Simulation summary

Calculations on a surface Rh atom (bonded to 9 Rh, and to Cl of the adsorbate; 0.1 Å above the adsorbate-free surface's top heavy atom; one of 4 alike) beside intact adsorbed NbCl5 on clean Rh(111) surface (coverage 1.01 per nm²) with r²SCAN ΔSCF on r²SCAN+rVV10 geometries (remark: its lab check passed, but had no case like this; at best metastable, as a reacted form is lower) yield a Rh 3d5/2 BE (vs. EF, one-point calibration to experiment) of 306.87 eV, a Rh 3d5/2 relative binding energy (substrate line set to zero) of -0.35 eV, an initial-state Rh 3d5/2 chemical shift referenced to the substrate signal of -0.44 eV and a Rh 3d5/2 final-state shift vs. the substrate line of 0.09 eV.